Q: What does r2SCAN on r2SCAN+rVV10 geometries give for a C atom (bonded to 2 O and C) of intact adsorbed EtCOOH on amorphous SiO2 after drying, with 1.4 free OH/nm² and exposed, strained Si centers (adsorbed at an areal density of 0.69/nm²) (remark: one small patch, and a learned potential made the glass; the surface is metastable, as it has a lower form; at best metastable, as a reacted form is lower)?
A: The ground-state Bader charge of C is 1.57 e.

Task: estimate the r2SCAN on r2SCAN+rVV10 geometries result for a C atom (bonded to 3 H and C; one of 3 alike) of intact adsorbed AlEt3 on amorphous HfO2 with 6.7 OH per nm² (coverage 0.84 per nm²) (remark: one small patch, and a learned potential made the glass).
Answer: ground-state Bader charge of C 0.00 e, Bader charge on C in the core-hole state, including the charge of the hole -1.09 e, Bader electron gain ΔN of the adsorbate in response to core ionization (overestimates the transferred charge) 0.07 and spread of the C 1s initial-state shifts across like atoms (highest minus lowest) 0.23 eV

Q: What does r2SCAN on r2SCAN+rVV10 geometries give for a C atom (bonded to 2 F and C, and to Ru of the surface) of intact adsorbed hexafluorobutadiene on 0.25 ML O(hcp)/Ru(0001)-(2×2) (adsorbed at an areal density of 0.99/nm²) (remark: at best metastable, as a reacted form is lower; a bond of the surface opens)?
A: The ground-state Bader charge of C is 1.06 e, the Bader charge on C in the core-hole state, including the charge of the hole is 0.25 e and the Bader electron gain ΔN of the adsorbate in response to core ionization (overestimates the transferred charge) is 0.84.

Task: estimate the r2SCAN on r2SCAN+rVV10 geometries result for a C atom (in CHF2; bonded to H and 2 F, and to O of the surface) of reacted CF2 (turned into CH2F2O (with H2O from the slab, with no bond to the surface)) on amorphous Al2O3 with 7.2 OH groups/nm² (adsorbed at an areal density of 0.90/nm²) (remark: one small patch, and a learned potential made the glass; the surface is metastable, as it has a lower form; other products may be lower).
Answer: ground-state Bader charge of C 1.74 e, Bader charge on C in the core-hole state, including the charge of the hole 0.73 e and Bader electron gain ΔN of the adsorbate in response to core ionization (overestimates the transferred charge) 0.68

Task: estimate the r2SCAN on r2SCAN+rVV10 geometries result for a C atom (bonded to 3 H and C; one of 3 alike) of intact adsorbed AlEt3 on bare TiN(100) (coverage 0.86 per nm²) (remark: the hole is probably overscreened in this small cell).
Answer: Bader charge on C in the core-hole state, including the charge of the hole -1.12 e and Bader electron gain ΔN of the adsorbate in response to core ionization (overestimates the transferred charge) 0.45

Q: What does r2SCAN on r2SCAN+rVV10 geometries give for a C atom (bonded to 3 H and O) of intact adsorbed SiMe3(OMe) on Si(100)-p(2×2) (clean, buckled dimers) (adsorbed at an areal density of 0.85/nm²) (remark: at best metastable, as a reacted form is lower)?
A: The ground-state Bader charge of C is 0.35 e.

Q: What does r2SCAN on r2SCAN+rVV10 geometries give for a C atom (bonded to 3 H and C) of intact adsorbed acetic acid on adsorbate-free Co (0001) facet (adsorbed at an areal density of 1.19/nm²) (remark: the hole is probably overscreened in this small cell)?
A: The Bader charge on C in the core-hole state, including the charge of the hole is -1.13 e and the Bader electron gain ΔN of the adsorbate in response to core ionization (overestimates the transferred charge) is 0.64.

Q: What does r2SCAN on r2SCAN+rVV10 geometries give for a C atom (in C9H17HfN2; bonded to 3 H and N; one of 4 alike) of reacted HfCp(NMe2)3 (split into C9H17HfN2 (on Mo and O) and C2H6N (on Mo)) on Mo(110), with half a layer of O in threefold hollows (2×1) (coverage 0.89 per nm²) (remark: other products may be lower)?
A: The ground-state Bader charge of C is 0.29 e, the Bader charge on C in the core-hole state, including the charge of the hole is -0.81 e, the Bader electron gain ΔN of the adsorbate in response to core ionization (overestimates the transferred charge) is 0.47 and the spread of the C 1s initial-state shifts across like atoms (highest minus lowest) is 0.25 eV.

Task: estimate the r2SCAN on r2SCAN+rVV10 geometries result for a C atom (bonded to 3 H and C) of intact adsorbed EtSH on bare monoclinic ZrO2(-111) (coverage 0.75 per nm²).
Answer: ground-state Bader charge of C 0.05 e, Bader charge on C in the core-hole state, including the charge of the hole -1.10 e and Bader electron gain ΔN of the adsorbate in response to core ionization (overestimates the transferred charge) 0.12